Simulation summary

Ta (space group Im-3m), Fe migration by the interstitial mechanism by PBEsol on r2SCAN geometries (remark: not checked against measurements) -> solution energy at the highest saddle (against bulk Fe) 2.92 eV
tungsten disilicide (WSi$_2$) (space group I4/mmm), $\mathrm{Nb_{i}}$ diffusion by r2SCAN (remark: not checked against measurements; may not be converged with the cell's size) -> solution energy at the highest saddle (against bulk Nb) 9.76 eV
niobium metal (Nb) (space group Im$\bar{3}$m), $\mathrm{Ag_{i}}$ diffusion by r2SCAN (remark: not checked against measurements) -> solution energy at the highest saddle (against bulk Ag) 4.29 eV
zirconium diboride (ZrB$_2$) (space group P6/mmm), $\mathrm{Si_{i}}$ diffusion by RPBE on r2SCAN geometries (remark: not checked against measurements; may not be converged with the cell's size; a lower path may be missing) -> solution energy at the highest saddle (against bulk Si) 11.31 eV
MoSi2 (space group I4/mmm), Rh migration by the interstitial mechanism by RPBE on r2SCAN geometries (remark: not checked against measurements; may not be converged with the cell's size) -> solution energy at the highest saddle (against bulk Rh) 6.43 eV
TiB2 (space group P6/mmm), Re migration by the interstitial mechanism by r2SCAN (remark: not checked against measurements; may not be converged with the cell's size) -> solution energy at the highest saddle (against bulk Re) 13.72 eV
hafnium diboride (HfB$_2$) (space group P6/mmm), $\mathrm{Rh_{i}}$ diffusion by optB86b-vdW on r2SCAN geometries (remark: not checked against measurements; may not be converged with the cell's size) -> solution energy at the highest saddle (against bulk Rh) 11.04 eV